First-principles data

Formula  Symmetry  System  Functional  Remark  Result
Fe4CoAs4  I4/m  -  MACE-MPA-0 (machine-learned potential)  -  K_0 73 GPa
FeSi  P6/mmm  -  MS2  -  N(E) within ~0.2 eV of E_F 0.533 states/eV per atom; spin polarization near the Fermi level -43.12 %; maximum spin magnetic moment on a single atom 1.393 μ_B
V5Ga4  I4/mmm  -  r²SCAN  -  volume 14.0 Å³/atom
C38H22  P21/c  at 2 GPa  PBEsol+D3  -  hole effective mass (harmonic mean over directions) 2.459 m_e
barium arsenide (BaAs)  P-6m2, No. 187  on the lattice of BaSb  DFT-LDA  doubtful: the gap is so narrow that the bands may be crossed or inverted  computed band gap 0.02 eV
BGa4In3Sb8  P3m1, No. 156  -2.4% uniaxial strain along [11-20]  r²SCAN  -  elastic strain energy 4.032 meV atom⁻¹; uniaxial normal stress (compression negative) -1.864 GPa
calcium cadmium phosphide (CaCd2P2)  P-3m1, No. 164  -2% biaxial strain in the (0001) plane  GGA-PBEsol  -  relative change in the (0001) interplanar spacing 1.451 %
V4MnMo3  P4/mmm  P4/mmm order with 33% unlike pairs  r2SCAN-L  -  N(E) within ~0.4 eV of E_F 0.722 states/eV per atom
tin zinc selenide (SnZnSe2)  P3m1, No. 156  -  rev-vdW-DF2  without LO-TO splitting  highest phonon wavenumber at q = 0 (without LO–TO splitting) 246 cm-1
intermetallic UIrGa5  P4/mmm, No. 123  -  MS0  -  ΔE_f -0.43 eV per atom
scandium lead niobium oxide (ScPb2NbO6)  Amm2, No. 38  -  GGA-PBEsol  -  hole effective mass (harmonic mean over directions) 0.569 m_e; G_VRH 49.16 GPa; E_Hill 128.2 GPa; Poisson's ratio (Hill) 0.304; polycrystalline longitudinal sound velocity 4.718 km/s
B5GaN4P2  P-6m2, No. 187  -  evGW0@r2SCAN  -  computed lowest direct band-gap energy E_dir 1.784 eV
Ba2BiK2Sb  P4mm, No. 99  -  PET-OMAD-S (machine-learned potential)  without LO-TO splitting  highest phonon wavenumber at q = 0 (without LO–TO splitting) 117 cm-1
ordered In0.75Ga0.25As0.75P0.25  P4/mmm, No. 123  +2.4% biaxial strain in the (001) plane  HSE  -  computed band gap 0.00 eV
barium tetragermanate (BaGe4O9)  P321, No. 150  -0.8% biaxial strain in the (11-20) plane  HSE  -  computed lowest direct band-gap energy E_dir 5.264 eV
intermetallic NbW4Mo5  P4/mmm, No. 123  -  WC  doubtful  N(E) within ~0.2 eV of E_F 0.612 states/eV per atom
As2Mg3O8  Cmce, No. 64  -  GGA-PBEsol  -  volume 10.8 Å³/atom
Y3Ir  Cmcm  -  GGA-PBEsol  -  ΔE_f -0.50 eV per atom
ordered Ta0.5Nb0.5Ru2  P-3m1, No. 164  -  HSE  -  volume 15.1 Å³/atom
C6H9N3S2  P21, No. 4  +1.2% biaxial strain in the (001) plane  r2SCAN-L  doubtful  hole effective mass (harmonic mean over directions) 8.361 m_e
LiHg2GaTe4  I-4  -  r2SCANh  -  computed band gap 1.34 eV
CuH4I2O4Pb2  P4mm, No. 99  -  SevenNet-l3i5 (machine-learned potential)  without LO-TO splitting  highest phonon wavenumber at q = 0 (without LO–TO splitting) 3443 cm-1
B2PSb  Pmc21, No. 26  -  DFT-LDA  -  computed lowest direct band-gap energy E_dir 0.525 eV
Ag2CdGeSeTe3  Aem2  Cm order with 42% unlike pairs  PET-OMat-S (machine-learned potential)  -  K_0 39 GPa
tin nickel sulfide (SnNi3S4)  P-43m, No. 215  -  DFT-LDA  -  N(E) within ~0.2 eV of E_F 0.839 states/eV per atom
ordered OsAsTe0.5Se0.5  P-1, No. 2  -  HSE  -  ΔE_f -0.40 eV per atom
beryllium iron silicide (BeFe2Si)  Fm-3m, No. 225  on the lattice of CoFe2Si  GGA-PBEsol  -  computed band gap 0.00 eV
Nb3Se2Te4  P-6m2, No. 187  -  rev-vdW-DF2  -  volume 25.8 Å³/atom
ordered YGa0.5Al0.5N2  C2/m, No. 12  -0.5% uniaxial strain along [010]  TASK  -  hole effective mass (harmonic mean over directions) 0.599 m_e
CoFeGa2Mo2Re2  P-4m2, No. 115  -  GGA-PBEsol  -  volume 13.5 Å³/atom
C6H4BCl3N2Te  C2/m, No. 12  on the lattice of C6H4BCl3N2Se  r2SCAN+D3(BJ)  -  average nearest-neighbor distance 1.357 Å; mean bond length between the Te site and its 2 nearest neighbours 2.008 Å
Ta3In2S6  R32  -  GGA-PBEsol  -  density 7.135 g/cm3; average nearest-neighbor distance 2.560 Å; a 5.734 Å; c-axis lattice parameter 23.66 Å; mean bond length between the S site and its 3 nearest neighbours 2.463 Å